With r2SCAN, we obtain for Zn₂HgS₂Te [I4̄m2, No. 119] a theoretical smallest direct gap of 0.811 eV. With HSE06+D3(BJ), we obtain for HfZrS6 [Pm] a theoretical smallest direct gap of 2.006 eV and a median energy of the optical transitions of 6.212 eV.